Simulation summary

Crystal; System; Functional; Remark; Result
an isolated pair of neutral Ge and Br atoms; lowest electronic state found, relative to the separate atoms; scalar-relativistic Hartree-Fock; not checked against measurements; interaction energy ΔE_int at 2 Å -1.170 eV
isolated neutral Li–Au atom pair; lowest state found, referenced to the free atoms; scalar-relativistic Hartree-Fock; not checked against measurements; "interaction energy ΔE_int at 0.125 Å 9758.6 eV; interaction energy ΔE_int at 0.15 Å 6926.1 eV; interaction energy ΔE_int at 0.2 Å 3829.3 eV; interaction energy ΔE_int at 0.25 Å 2349.0 eV; interaction energy ΔE_int at 0.3 Å 1548.8 eV; interaction energy ΔE_int at 0.35 Å 1063.2 eV"
isolated neutral Ge–Mo atom pair; lowest state found, referenced to the free atoms; scalar-relativistic ωB97M-V; not checked against measurements; interaction energy ΔE_int at 2.2 Å -1.269 eV
an isolated pair of neutral Ar and Fe atoms; lowest electronic state found, relative to the separate atoms; scalar-relativistic r2SCAN; not checked against measurements; "interaction energy ΔE_int at 0.2 Å 8920.0 eV; interaction energy ΔE_int at 0.25 Å 5582.8 eV; interaction energy ΔE_int at 0.3 Å 3646.9 eV; interaction energy ΔE_int at 0.35 Å 2452.5 eV; interaction energy ΔE_int at 0.4 Å 1701.8 eV; interaction energy ΔE_int at 0.45 Å 1223.1 eV"